Within SevenNet-l3i5 (machine-learned potential), Cs2AgPBr6 (space group Fm-3m) is found to have a lowest ω_opt(Γ) (< 0 if imaginary) of 31.24 cm^-1.

Within PBEsol, trigonal PtCu2Al2 (space group P3m1, trigonal) is found to have a lowest ω_opt(Γ) (< 0 if imaginary) of 103.5 cm^-1.